Compound & Theory & Remark & Electron barrier [eV] & Hole barrier [eV] \\
\hline
hexagonal Ti$_3$Se$_4$(10$\bar{1}$0)/hexagonal MoS$_2$(0001) Schottky contact & r2SCAN+rVV10 with HSE06 band edges & this method failed a lab check: a barrier's change between two metals on one substrate & 0.346 & 1.10 \\
tetragonal Ni$_3$P(110)/trigonal Ag$_2$BaS$_2$(10$\bar{1}$1) Schottky contact, fit 2 & r2SCAN+rVV10 with HSE06 band edges & this method failed a lab check: a barrier's change between two metals on one substrate & 0.509 & 1.48 \\
P21212 Pd7Se4(010) on P21/m ZrS3(001) & r2SCAN+rVV10 with HSE06 band edges & this method failed a lab check: a barrier's change between two metals on one substrate & 0.225 & 1.74 \\
cubic SrHg(100)/cubic LaAlO$_3$(100) Schottky contact, fit 3 & r2SCAN+rVV10 with HSE06 band edges & this method failed a lab check: a barrier's change between two metals on one substrate & 0.417 & 4.45 \\
L12 HfIr$_3$(111)/rhombohedral KLaTe$_2$(01$\bar{1}$2) Schottky contact, fit 2 & r2SCAN+rVV10 with HSE06 band edges & this method failed a lab check: a barrier's change between two metals on one substrate & 1.15 & 0.807 \\
bcc V(110)/pyrochlore Ca$_2$Nb$_2$O$_7$(110) Schottky contact & r2SCAN+rVV10 with HSE06 band edges & this method failed a lab check: a barrier's change between two metals on one substrate & 0.205 & 2.72 \\
fcc Au(111)/trigonal CaO$_2$H$_2$(0001) Schottky contact & r2SCAN+rVV10 with HSE06 band edges & this method failed a lab check: a barrier's change between two metals on one substrate & 4.57 & 1.57 \\
monolayer α-In2Se3 (tetrahedral In down) on Ag(100) & r2SCAN+rVV10 with HSE06 band edges & this method failed a lab check: a barrier's change between two contacts, against spectra & 0.0978 & 1.44 \\
R-3m PtCoO2(0001) on C2/c SrSiO3(10-1) & r2SCAN+rVV10 with HSE06 band edges & this method failed a lab check: a barrier's change between two metals on one substrate & 2.51 & 3.95 \\
hexagonal VB$_2$(10$\bar{1}$1)/orthorhombic GeSe(100) Schottky contact, fit 2 & r2SCAN+rVV10 with HSE06 band edges & this method failed a lab check: a barrier's change between two metals on one substrate & 0.437 & 0.895 \\
Fm-3m Pt(111) on P6/mmm Li3N(11-20), fit 3 & r2SCAN+rVV10 with HSE06 band edges & this method failed a lab check: a barrier's change between two metals on one substrate & 1.15 & 0.853 \\
cubic Ni$_3$Ge(100)/cubic LaAlO$_3$(100) Schottky contact & r2SCAN+rVV10 with HSE06 band edges & this method failed a lab check: a barrier's change between two metals on one substrate & 1.57 & 3.30 \\